Calculated properties

We ran MACE-MPA-0+D3(BJ) (machine-learned potential) on ZrGeSi$_{4}$O$_{12}$ (space group C222) (remark: doubtful: the cell and its end members may not have kept one structure) and found that its mixing enthalpy with respect to C222 ZrSi$_{2}$O$_{6}$ and C222 GeSi$_{2}$O$_{6}$ is 3.771 meV per atom.